Simulation summary

compound, space group, theory, elastic constant C44 [GPa], Poisson's ratio (Hill average)
GaInSSe, #186, MACE-MPA-0+D3(BJ) (machine-learned potential), 16.11, 0.245